At the DFT (r2SCAN) level, an N vacancy with added 2 F near the interface of pseudomorphic Al0.25Ga0.75N on GaN(0001) (1.6 Å into the GaN from interface 1, the Ga face, (0001), of GaN against Al0.25Ga0.75N) (remark: one site in one model; not checked against measurements) shows a binding energy (positive if bound) relative to 2 free F atoms (charge +1 before and after) of 8.70 eV, a binding energy (positive if bound) relative to 2 free F atoms (Fermi level at the VBM of GaN) of 8.70 eV, a binding energy (positive if bound) relative to 2 free F atoms (Fermi level at mid-gap of GaN) of 8.70 eV and a binding energy (positive if bound) relative to 2 free F atoms (Fermi level at the CBM of GaN) of 8.70 eV.